DFT results

Q: What does LMBJ give for InAl4As2Sb3 in Cm (remark: doubtful)?
A: The hole mass (harmonic mean over directions) is 0.246 m_e.